{"compound": "orthorhombic TbAgAs2 (terbium silver arsenide)", "space_group": "Pnma", "method": "r²SCAN", "volume [Å³ per atom]": 20.7}
{"compound": "tolovkite (IrSbS)", "space_group": "P213", "method": "HSE06", "calculated least direct gap [eV]": 2.32, "calculated band gap with spin-orbit coupling [eV]": 2.08, "calculated least direct gap with spin-orbit coupling [eV]": 2.18}
{"compound": "orthorhombic Sr3AgFe2O8 (strontium silver iron oxide)", "space_group": "Pmm2", "method": "r2SCAN+U", "states at the Fermi level per eV per atom of its element (Ag 4d)": 0.18, "states at the Fermi level per eV per atom of its element (Sr 4d)": 0.004, "states at the Fermi level per eV per atom of its element (Fe 3d)": 0.13, "states at the Fermi level per eV per atom of its element (O 2p)": 0.12}
{"compound": "rhombohedral Ti3Rh4In intermetallic", "space_group": "R-3m", "method": "r²SCAN", "permittivity at 633 nm (ε1)": 7.2, "permittivity at 633 nm (ε2)": 17}
{"compound": "monoclinic PbIn2Br8 (lead indium bromide)", "space_group": "C2/c", "method": "r2SCAN+rVV10", "electrons per atom (filled shells, Pb 6s)": 2.0, "band centre from the valence band top (filled shells, Pb 6s) [eV]": -6.48, "electrons per atom (filled shells, Pb 6p)": 1.3, "electrons per atom (filled shells, In 5s)": 0.9, "band centre from the valence band top (filled shells, In 5s) [eV]": -5.82, "electrons per atom (filled shells, In 5p)": 1.4}
{"compound": "monoclinic SrCo3O(PO4)3", "space_group": "P21/m", "method": "r2SCAN+U shifted to the HSE06 gap", "calculated onset above band gap [eV]": 0.03, "onset of direct absorption at 10 per μm [eV]": 2.77, "direct absorption at 589 nm [per μm]": 0.00, "efficiency of an ideal solar cell 0.5 μm thick by direct absorption [%]": 14.0}
{"compound": "monoclinic Sr2ZnRuO6 (strontium zinc ruthenium oxide)", "space_group": "P21/c", "method": "r²SCAN", "states at the Fermi level per eV per atom of its element (Sr 4d)": 0.072, "states at the Fermi level per eV per atom of its element (Zn 3d)": 0.024, "states at the Fermi level per eV per atom of its element (Ru 4d)": 1.75, "states at the Fermi level per eV per atom of its element (O 2p)": 0.44}
{"compound": "triclinic RbK2SbBr8", "space_group": "P-1", "method": "r2SCAN+rVV10", "energy above hull [meV/atom]": 74, "cohesive energy [eV/atom]": 2.64, "density [g/cm³]": 3.71, "formation energy with spin-orbit coupling [eV/atom]": -1.193}
{"compound": "tetragonal SrY4Al5 intermetallic", "space_group": "P4/mmm", "method": "r²SCAN", "plasma frequency [eV]": 3.30, "rms Fermi velocity [×10⁵ m/s]": 5.08, "resistivity times mean free path [×10⁻¹⁶ Ω m²]": 25.5, "lowest plasma frequency [eV]": 2.30, "highest plasma frequency [eV]": 3.70, "resistivity times mean free path along best axis [×10⁻¹⁶ Ω m²]": 19.8}
{"compound": "monoclinic CuP3O8", "space_group": "C2/m", "method": "r²SCAN", "energy of formation [eV per atom]": -1.90}
{"compound": "monoclinic Ca2Ir2ZnIn3 intermetallic", "space_group": "Cm", "method": "r²SCAN", "wavelength (dip in reflectance) [nm]": 440, "reflectance (dip in reflectance) [%]": 46}
{"compound": "orthorhombic Ca3In2Ge3 (calcium indium germanide)", "space_group": "Cmcm", "method": "r²SCAN", "field gradient Vzz (In) [×10²¹ V/m²]": 3.88, "field gradient's asymmetry (In)": 0.57, "quadrupole coupling size (In) [MHz]": 72.4, "highest NQR line (In) [MHz]": 11.7}
{"compound": "monoclinic La3Ag2In4 intermetallic", "space_group": "C2/m", "method": "r²SCAN", "elastic constant (C11) [GPa]": 106, "elastic constant (C12) [GPa]": 45.0, "elastic constant (C13) [GPa]": 30.8, "elastic constant (C22) [GPa]": 117, "elastic constant (C23) [GPa]": 38.2, "elastic constant (C33) [GPa]": 98.4}
{"compound": "cubic Ti6Ga2C (titanium gallium carbide)", "space_group": "Fm-3m", "method": "r²SCAN", "colour CIELAB (L*)": 76, "colour CIELAB (a*)": 4, "colour CIELAB (b*)": -5, "colour CIELAB (C*)": 7}
{"compound": "monoclinic LiAlAs2O7", "space_group": "C2", "method": "r²SCAN", "bulk modulus [GPa]": 121}
{"compound": "orthorhombic Sc2MgIr3 intermetallic", "space_group": "Cmmm", "method": "r²SCAN", "nearest neighbours (Sc–Ir) [Å]": 2.71, "nearest neighbours (Mg–Ir) [Å]": 2.75}